With DFT (r2SCAN), we obtain for Pd7ScP2 [I4/mmm] an ε_2^inter(0.5 eV) of 28, an ε_2^inter(0.75 eV) of 18, an ε_2^inter(1 eV) of 14, an ε_2^inter(1.25 eV) of 24, an ε_2^inter(1.5 eV) of 25 and an ε_2^inter(2 eV) of 27.
With DFT (r2SCAN), we obtain for ThAg5 [F-43m] an ε_2^inter(3 eV) of 7.9 and an ε_2^inter(5 eV) of 6.1.
Calculations on TaPdSe5 [Cmcm] with r²SCAN+rVV10 yield an ε_2^inter(0.5 eV) of 26, an ε_2^inter(0.75 eV) of 29, an ε_2^inter(1 eV) of 23, an ε_2^inter(1.25 eV) of 17, an ε_2^inter(1.5 eV) of 15 and an ε_2^inter(2 eV) of 12.
Calculations on GaAgHf [P-6m2] with DFT (r2SCAN) yield an ε_2^inter(0.5 eV) of 0.11, an ε_2^inter(0.75 eV) of 6.4, an ε_2^inter(1 eV) of 33, an ε_2^inter(1.25 eV) of 39, an ε_2^inter(1.5 eV) of 26 and an ε_2^inter(2 eV) of 19.
Calculations on Sn4RhLi [I4/mcm] with DFT (r2SCAN) yield an ε_2^inter(0.5 eV) of 37, an ε_2^inter(0.75 eV) of 28, an ε_2^inter(1 eV) of 37, an ε_2^inter(1.25 eV) of 55, an ε_2^inter(1.5 eV) of 46 and an ε_2^inter(2 eV) of 26.
Calculations on ZnAgZr [C2/m] with DFT (r2SCAN) yield an ε_2^inter(0.5 eV) of 61, an ε_2^inter(0.75 eV) of 43, an ε_2^inter(1 eV) of 29, an ε_2^inter(1.25 eV) of 26, an ε_2^inter(1.5 eV) of 26 and an ε_2^inter(2 eV) of 19.
With DFT (r2SCAN), we obtain for ZnPtVTi [F-43m] an ε_2^inter(3 eV) of 22 and an ε_2^inter(5 eV) of 10.
Calculations on SnBa3Br2 [Immm] with r²SCAN+rVV10 yield an ε_2^inter(3 eV) of 4.5 and an ε_2^inter(5 eV) of 3.6.